α-Al2O3 (R-3c), Li on Al's site, charge -1, spin 1/2, about C1 symmetry, nucleus: Al with 6 O at 1.86 to 2.01 Å, 2.01 Å from the atom with the most spin
functional: DFT-HSE06
remark: the isotropic part lacks core polarization
²⁷Al isotropic hyperfine coupling constant: -11.1 MHz
b(²⁷Al) = (A∥ − A_iso)/2: 0.92 MHz

aluminum nitride, Zr substituting for Al complexed with Sc substituting for Al, charge 0, spin 1/2, about C1 symmetry, nucleus: Al with 4 N at 1.88 to 1.89 Å, 3.2 Å from the atom with the most spin
functional: DFT-HSE06
remark: the isotropic part lacks core polarization
²⁷Al isotropic hyperfine coupling constant: 16.2 MHz
b(²⁷Al) = (A∥ − A_iso)/2: 0.76 MHz